DFT results

## Ga2TeSe (P3m1, trigonal), ultrathin sheet, 3-layer-thick film
PBE+D3(BJ) results
remark: doubtful
conduction band minimum below the vacuum level: 4.39 eV

## antifluorite dipotassium selenide, (111) surface plane, 17.2 Å thick film
DFT-LDA results
conduction band minimum below the vacuum level: 1.57 eV

## TiCo (Pm-3m, cubic), (110) surface plane, 6.2 Å thick film
DFT-LDA results
WF: 4.05 eV

## silver diphosphide (P21/c, monoclinic), (001) surface plane, 7.1 Å thick film
PET-OMAD-S (machine-learned potential) results
specific surface energy: 1.08 J/m2